Ba2ZnF6 (P-3m1) (+0.75% uniaxial strain along [0001]) was studied in DFT (PBEsol), where its minimum optical phonon frequency ω_min at the Γ point (imaginary modes negative) equals -63.41 cm^-1, its average high-frequency dielectric constant equals 2.770, its zero-frequency electronic refractive index (directional average) equals 1.664 and its double refraction (ne − no) equals -0.002.
Within DFT (PBEsol), D019 Ir3Mo (-1.2% biaxial strain in the (11-20) plane) is found to have a minimum optical phonon frequency ω_min at the Γ point (imaginary modes negative) of 106.1 cm^-1.
Pb2AcAgSe4 (I4/mmm) was studied in SevenNet-l3i5 (machine-learned potential), where its minimum optical phonon frequency ω_min at the Γ point (imaginary modes negative) equals -45.71 cm^-1.
Within DFT (PBEsol), In2CaTe4 (Cccm) is found to have a minimum optical phonon frequency ω_min at the Γ point (imaginary modes negative) of 26.90 cm^-1, an average κL at room temperature of 0.773 W/(m·K) and an isotropic average of the lattice thermal conductivity tensor at room temperature in the absence of isotopic disorder of 0.776 W/(m·K).
Within DFT (PBEsol), NbTi3CN3 (P4mm) is found to have a minimum optical phonon frequency ω_min at the Γ point (imaginary modes negative) of 160.1 cm^-1.
AlCa3O (Pm-3m) (+0.5% uniaxial strain along [110]) was studied in SOGGA, where its minimum optical phonon frequency ω_min at the Γ point (imaginary modes negative) equals 148.4 cm^-1.
RhNaF6 (R-3) was studied in SevenNet-0 (machine-learned potential) (remark: doubtful: it relaxed to a cell whose proportions differ from the given one's by over 8%), where its minimum optical phonon frequency ω_min at the Γ point (imaginary modes negative) equals 42.27 cm^-1.
Within HSE06 hybrid DFT, rutile SnO2 (P42/mnm) is found to have a minimum optical phonon frequency ω_min at the Γ point (imaginary modes negative) of 129.1 cm^-1.
Within DFT (PBEsol), Au2ZnSnSTe3 (Cm) is found to have a minimum optical phonon frequency ω_min at the Γ point (imaginary modes negative) of 17.40 cm^-1.
Within HSE06 hybrid DFT, GaIrZrMg (F-43m) is found to have a minimum optical phonon frequency ω_min at the Γ point (imaginary modes negative) of 139.4 cm^-1.
Ni2Cu2Al (I4/mmm) (+2% biaxial strain in the (001) plane, other dimensions held) was studied in EAM (force field), where its minimum optical phonon frequency ω_min at the Γ point (imaginary modes negative) equals 123.3 cm^-1.
BaSe2S (P-421m) (-1% uniaxial strain along [100]) was studied in HSE06 hybrid DFT, where its minimum optical phonon frequency ω_min at the Γ point (imaginary modes negative) equals 61.46 cm^-1.
ordered PbSe0.75Te0.25 (Pmmm) was studied in r2SCAN meta-GGA, where its minimum optical phonon frequency ω_min at the Γ point (imaginary modes negative) equals -32.61 cm^-1.
Within DFT (PBEsol), CaSrNCl (R3m) is found to have a minimum optical phonon frequency ω_min at the Γ point (imaginary modes negative) of 114.9 cm^-1, an average high-frequency dielectric constant of 4.816 and a zero-frequency electronic refractive index (directional average) of 2.194.
GeAs2Te4 (R-3m) was studied in DFT-LDA, where its minimum optical phonon frequency ω_min at the Γ point (imaginary modes negative) equals -32.13 cm^-1.
In3Ru (P42/mnm) (+2.4% shear strain between [001] and [110]) was studied in r2SCAN meta-GGA, where its minimum optical phonon frequency ω_min at the Γ point (imaginary modes negative) equals 48.10 cm^-1.
Within PET-OMAD-S (machine-learned potential), NiZr3O (Cmcm) (+1.5% biaxial strain in the (010) plane) is found to have a minimum optical phonon frequency ω_min at the Γ point (imaginary modes negative) of 96.44 cm^-1.
Within HISS, RhNb3 (Fm-3m) is found to have a minimum optical phonon frequency ω_min at the Γ point (imaginary modes negative) of 180.1 cm^-1.
InZnSc (F-43m) was studied in HSE06 hybrid DFT, where its minimum optical phonon frequency ω_min at the Γ point (imaginary modes negative) equals 167.2 cm^-1.
Within DFT (PBEsol), PdTl2F6 (Fm-3m) (-2.25% uniaxial strain along [110], other dimensions held) is found to have a minimum optical phonon frequency ω_min at the Γ point (imaginary modes negative) of 41.28 cm^-1, an average high-frequency dielectric constant of 3.200 and a zero-frequency electronic refractive index (directional average) of 1.789.
Ga2MgSe2Te2 (C2) (+2% biaxial strain in the (100) plane) was studied in r2SCAN meta-GGA, where its minimum optical phonon frequency ω_min at the Γ point (imaginary modes negative) equals 62.94 cm^-1, its average high-frequency dielectric constant equals 6.701 and its zero-frequency electronic refractive index (directional average) equals 2.589.
stibnite (antimony sulfide) was studied in r2SCAN+D3(BJ), where its minimum optical phonon frequency ω_min at the Γ point (imaginary modes negative) equals 23.88 cm^-1.
monoclinic BiBa2SbO6 was studied in DFT (PBEsol), where its minimum optical phonon frequency ω_min at the Γ point (imaginary modes negative) equals 53.96 cm^-1, its average high-frequency dielectric constant equals 5.519 and its zero-frequency electronic refractive index (directional average) equals 2.349.
GaRhRuTa (F-43m) was studied in r2SCAN meta-GGA, where its minimum optical phonon frequency ω_min at the Γ point (imaginary modes negative) equals 150.2 cm^-1.
Within HSE06 hybrid DFT, CoFe2Si (F-43m) (on the lattice of Fe2CoGe) (remark: doubtful: the run may have ended in a false, metastable or unconverged electronic or spin state) is found to have a minimum optical phonon frequency ω_min at the Γ point (imaginary modes negative) of -392.9 cm^-1.
SnGaAlI6 (R3) was studied in PET-OMat-S+D3(BJ) (machine-learned potential), where its minimum optical phonon frequency ω_min at the Γ point (imaginary modes negative) equals 22.96 cm^-1.
Within DFT (PBEsol), GaNaSi (P63/mmc) is found to have a minimum optical phonon frequency ω_min at the Γ point (imaginary modes negative) of 50.51 cm^-1.
GaNbHfC (P-3m1) was studied in SevenNet-l3i5 (machine-learned potential), where its minimum optical phonon frequency ω_min at the Γ point (imaginary modes negative) equals 56.32 cm^-1.
Within DFT (PBEsol), Al2Ni3Si (P4/mmm) is found to have a minimum optical phonon frequency ω_min at the Γ point (imaginary modes negative) of 124.9 cm^-1.
Within r2SCAN meta-GGA, AuNaICl (R3m) is found to have a minimum optical phonon frequency ω_min at the Γ point (imaginary modes negative) of 49.24 cm^-1, an average high-frequency dielectric constant of 3.108, a zero-frequency electronic refractive index (directional average) of 1.763 and a double refraction (ne − no) of 0.333.
Within r2SCAN meta-GGA, Rh3Nb2Ta (P4/mmm) is found to have a minimum optical phonon frequency ω_min at the Γ point (imaginary modes negative) of 77.47 cm^-1.
Within PET-OMAD-S (machine-learned potential), IrMn (Pmma) (remark: not the ground state) is found to have a minimum optical phonon frequency ω_min at the Γ point (imaginary modes negative) of 113.4 cm^-1.